PtPdSi (P4/nmm) by PBEsol -> average volume per atom 14.8 Å3/atom
C4H5BrClN3 (P-1), under 0.5 GPa pressure by LDA (remark: doubtful) -> hole conductivity effective mass (directional harmonic mean) 1.491 m0
AlPSnS (P3m1) by LDA -> B_0 37 GPa
MgCd2Zn3S6 (P3m1), ε_biax = +2% in the (11-20) plane by r2SCAN -> average volume per atom 22.4 Å3/atom
C4H12Br4FeP (F-43m), +2% biaxial strain in the (001) plane, other dimensions held by r2SCAN+rVV10 -> maximum site-projected spin moment 3.865 μB
Mg2Zn3S5 (Imm2), [010] axis strained uniaxially by -0.5% by MACE-MPA-0 (machine-learned potential) -> total energy per atom referenced to zero strain 0.114 meV per atom, uniaxial stress (tension positive) -0.344 GPa
Hf4NbS8Te2 (P3m1), [11-20] axis strained uniaxially by +1% by SOGGA -> near-Fermi-level density of states (DOS, window half-width ≈ 0.4 eV) 0.301 states/eV per atom
HgInSbSe (R3m) by PBEsol -> B_0 44 GPa
NiPd3 (P4/nmm) by MS2 -> magnetization M 0.46 Bohr magnetons per atom
CsMg4SbP2 (P4/mmm) by HSE06 -> average volume per atom 27.7 Å3/atom
SrCaMg2Ag4 (Pmm2), ε_biax = +1.2% in the (010) plane by PBEsol -> average volume per atom 23.8 Å3/atom
HfZrNb2Ga2 (I4mm) by r2SCAN -> optical reflectivity at a wavelength of 589 nm 50.46 %, refractive index at 589 nm 2.980, extinction coefficient at 589 nm 2.867, refractive index at 193 nm 1.980, extinction coefficient at 193 nm 1.995